First-principles data

Q: What does r²SCAN0 give for a neutral O vacancy in pyrophanite (MnTiO₃)?
A: The vacancy-induced Δμ_tot is 0.00 μB.

Task: estimate the r²SCAN+rVV10 result for a neutral In vacancy in ScIn₃S₆ (R3, #146).
Answer: vacancy-induced Δμ_tot 1 μB

Q: What does r²SCAN give for a neutral Pd vacancy in LaPdCuSi₂ (I-4m2, #119)?
A: The vacancy-induced Δμ_tot is 0.00 μB.

Task: estimate the r²SCAN result for a neutral Sn vacancy in TiSnO₄ (P-42₁m, #113).
Answer: vacancy-induced Δμ_tot 0.00 μB

Task: estimate the r²SCAN+rVV10 result for a neutral Pd vacancy in Na₂PdS₂ (Cmc2₁, #36).
Answer: vacancy-induced Δμ_tot 0.00 μB

Q: What does r²SCAN give for a neutral Fe vacancy in TmFe₄Si₂ (Pnnm, #58) (remark: 4f moments left out)?
A: The vacancy-induced Δμ_tot is -1.57 μB.

Q: What does r²SCAN+rVV10 give for a neutral O vacancy in rhombohedral BiAlO3 (R3c)?
A: The vacancy-induced Δμ_tot is 0.00 μB.

Q: What does r²SCAN give for a neutral O vacancy in Ti₃CO₃ (P2₁/m, #11)?
A: The vacancy-induced Δμ_tot is 0.00 μB.